Computed values

## (3-aminopropyl)triethoxysilane adsorbed on W(110), with half a layer of O in threefold hollows (2×1), not dissociated, surface concentration 0.59E14 cm-2
vdW-DF2 results
d<sub>min</sub>(N_ads-W_surf): 2.36 Å